TiMn2C [P4/nmm] / DFT (r2SCAN) / total magnetic moment per atom 0.03 μB/atom
CaMg2In8 [C2/m, monoclinic] / DFT (r2SCAN) / elastic stiffness C11 57.0 GPa / elastic stiffness C12 36.8 GPa / elastic stiffness C13 32.2 GPa / elastic stiffness C22 52.2 GPa / elastic stiffness C23 41.4 GPa / elastic stiffness C33 58.4 GPa
MgPdAgZn [F-43m, cubic] / DFT (r2SCAN) / cell volume per atom 15.6 Å^3/atom
ScNi5Sb [P4/mmm] / DFT (r2SCAN) / spectral width of the indefinite-permittivity range 0.00 eV / interband ε2 averaged over 800–2500 nm 50
C16H12N2O [P1, triclinic] / r2SCAN+rVV10 / effective mass of electrons (15° from the normal to the a–c plane) 13 m0 / effective mass of electrons at an angle of 12° to [1−1−1] 24 m0 / effective mass of electrons at an angle of 3° to [101] 48 m0
K3CdH5 [I4/mcm, tetragonal] / DFT (r2SCAN) / slope of Eg versus pressure -3.4 meV/GPa / calculated band gap volume deformation potential 0.06 eV / calculated V(∂Eg^dir/∂V) -0.17 eV / B 16.7 GPa
CaLa3Zn2 [Pmc21, orthorhombic] / DFT (r2SCAN) / unscreened free-electron (Drude) plasma energy 2.15 eV / lowest unscreened intraband plasma energy over electric-field directions 1.93 eV / lowest plasmon excitation energy 11.06 eV / Q_LSP (−ε′/ε″) at 633 nm 0.39 / solar energy absorption of an opaque layer 37 % / daylight transmittance of a 10 nm film 24 %
Li2CaUTe4 [P2/m] / r2SCAN+rVV10 / Vzz(Ca) 0.43 ×10²¹ V/m² / calcium electric field gradient (EFG) asymmetry parameter 0.34 / magnitude of the Ca quadrupole coupling constant 0.427 MHz / highest Ca NQR frequency 0.090 MHz
Mg6Ga12Sn [R-3, rhombohedral] / DFT (r2SCAN) / D(EF) with spin-orbit interaction 0.37 per eV per atom
Na4YbSi2Te6 [C2] / r2SCAN+rVV10 / energy above hull (E_hull) 0.0 meV atom⁻¹ / energy of cohesion 3.33 eV per atom / crystal density 4.65 g/cm^3 / formation energy with SOC -0.902 eV per atom
Cu7Ag [C2/m] / DFT (r2SCAN) / Re(ε) at 633 nm -10 / ε2 at 633 nm 7.6
Mg5Cu6Al [Immm, orthorhombic] / DFT (r2SCAN) / E_f -0.11 eV per atom
VFe2Ru [F-43m] / DFT (r2SCAN) / cell volume per atom 12.7 Å^3/atom
ZrNi5 [P6/mmm, hexagonal] / DFT (r2SCAN) / ε2 at 3 eV excluding the intraband (Drude) term 15 / ε2 at 5 eV excluding the intraband (Drude) term 8.5
HfTiMoZn [P4mm, tetragonal] / DFT (r2SCAN) / hafnium 5d occupation number per atom 3.2 / occupied Hf 5d band center relative to the Fermi level -1.87 eV / titanium 3d occupation number per atom 2.9 / occupied Ti 3d band center relative to the Fermi level -1.37 eV / molybdenum 4d occupation number per atom 5.5 / occupied Mo 4d band center relative to the Fermi level -1.69 eV
paulmooreite (Pb2As2O5) / r2SCAN with spin–orbit coupling / spin-splitting energy ΔE (VB) 0.00 meV / coefficient α of the SOC-induced valence-band spin splitting 0.00 eV Å / spin splitting of the conduction band 0.00 meV / conduction band spin splitting parameter αc 0.00 eV Å